DFT results

[PBEsol] Si: the Si(001) surface with 4 Ge added, structure ba5967: ΔE vs. initial structure = -2.19 eV